DFT results

Formula & Symmetry & System & Theory & Remark & Result \\
\hline
GaAlB2P4 & Cm & neutral P vacancy (site 3 of 4), 32-atom cell, from the pure elements & hybrid DFT (HSE06) & doubtful: it includes the strain energy of another functional's geometry & defect formation energy 4.56 eV \\
CdZn5SSe5 & P3m1 & Ga substituting for Zn (site 1 of 5), 1 in 15 & DFT (r2SCAN) & - & lattice parameter a 4.037 angstrom; unit-cell parameter c 19.95 angstrom; average distance from the dopant site to its 4 nearest neighbors 2.587 angstrom; change in average atomic volume 1.259 % \\
L12 Ni₃Ge & Pm3̄m & - & r2SCAN+rVV10 & - & near-Fermi-level density of states (DOS, window half-width ≈ 0.4 eV) 0.634 states/eV per atom \\
RbCl₂ (rubidium chloride) & I4/mmm & (100) surface plane, 4.5 Å film & DFT-PBEsol & - & γ_surf 0.20 J m⁻² \\
Mg₁₁ScB₄N₁₂ & Cm & close pair & hybrid DFT (HSE06) & - & theoretical largest spacing between adjacent energy levels near the Fermi level 1.605 eV; theoretical occupied-unoccupied gap 1.605 eV \\
SnSi₅C₆ & R3 & P dopant on a C site (P(C)) (site 2 of 4), 1 in 24 & PBEsol+D3 & doubtful: it includes the strain energy of another functional's geometry & ΔE_sub 1.94 eV \\
YSc₂ZrSb₂ (yttrium scandium zirconium antimonide) & I4mm & W dopant on a Zr site (W(Zr)), 1 in 5 & DFT (r2SCAN) & - & lattice parameter a 4.260 angstrom; unit-cell parameter c 15.95 angstrom; average distance from the dopant site to its 5 nearest neighbors 2.914 angstrom; change in average atomic volume 0.368 % \\
K₂AlF₆ (potassium aluminum fluoride) & P3̄m1 & (112̄0) surface plane, 11.2 Å film & hybrid DFT (HSE06) & doubtful: it includes the strain energy of another functional's geometry & γ_surf 0.23 J m⁻² \\
SnGe₅S₆ & - & isolated sheet & MACE-MPA-0 (machine-learned potential) & - & ΔE_f -0.27 eV atom⁻¹ \\
HfMnIr2 & Fm-3m & (110) surface, 8.9 Å film & v2-sregTM & - & near-Fermi-level density of states (DOS, window half-width ≈ 0.2 eV) 0.627 states/eV per atom; degree of spin polarisation around E_F 7.16 %; largest atomic spin magnetic moment 3.916 μB \\
SrHOI & Pnma & - & DFT (r2SCAN) & - & ΔE_f -2.10 eV atom⁻¹ \\
Ba3As2S8 & P-3m1 & - & MS1 & - & V/N 27.8 Å3/atom \\
Ti-Rh compound TiRh₂ & - & (010) slab, about 8 Å thick, with Ni for the outermost Rh & hybrid DFT (HSE06) & - & theoretical electronic band gap 0.00 eV \\
InAl₃As₃Sb(112̄0) slab & R3m & 6.3 Å film & hybrid DFT (HSE06) & - & valence band maximum below the vacuum level 5.53 eV \\
La-Pd-Cu compound La₃Pd₈Cu & Cm & neutral missing Pd atom (v(Pd)) (site 1 of 4), 36-atom cell, from the pure elements & DFT (r2SCAN) & - & defect formation energy 1.39 eV \\
RhNi₂Te₆ (rhodium nickel telluride) & P3̄1m & - & PET-OMat-S (machine-learned potential) & - & C44 11.97 GPa; Poisson's ratio from the Hill-averaged bulk and shear moduli 0.328; polycrystalline P-wave velocity 3.088 km s⁻¹; isotropic aggregate V_S 1.561 km s⁻¹; Debye temperature (elastic) 181.1 K \\
Ba-Cu-In compound BaCu₂In & R3̄m & Ga dopant on an In site (Ga(In)), 1 in 8 & BEEF-vdW & doubtful: it includes the strain energy of another functional's geometry & ΔE_sub -0.20 eV \\
HfTiN₂ (hafnium titanium nitride) & R3̄m & (112̄0) surface plane, 9.3 Å film & BEEF-vdW & - & near-Fermi-level density of states (DOS, window half-width ≈ 0.2 eV) 0.464 states/eV per atom \\
Fe5Rh3 & Im-3m & - & DFT (r2SCAN) & - & magnetic moment per atom 2.31 μB per atom \\
Ca6As3O2 & Fmmm & - & hybrid DFT (HSE06) & - & near-Fermi-level density of states (DOS, window half-width ≈ 0.4 eV) 0.441 states/eV per atom \\
Ni-Mn-Ga compound Ni₂MnGa & I4/mmm & (100) surface plane, 7.5 Å film & MS0 & doubtful: it includes the strain energy of another functional's geometry & γ_surf 2.05 J m⁻² \\
Ga₆AlN₇ (gallium aluminum nitride) & Cm & neutral missing Ga atom (v(Ga)) (site 1 of 6), 28-atom cell & r2SCAN+rVV10 & - & total spin magnetic moment of the cell 3 μB; largest atomic spin magnetic moment 0.595 μB \\
LaGaSbBi & P2₁ & P dopant on a Bi site (P(Bi)), 1 in 8 & DFT-PBEsol & - & theoretical occupied-unoccupied gap 0.000 eV \\
Ti-W compound Ti₃W₄ & Fmm2 & - & r2SCAN+rVV10 & - & near-Fermi-level density of states (DOS, window half-width ≈ 0.2 eV) 1.111 states/eV per atom \\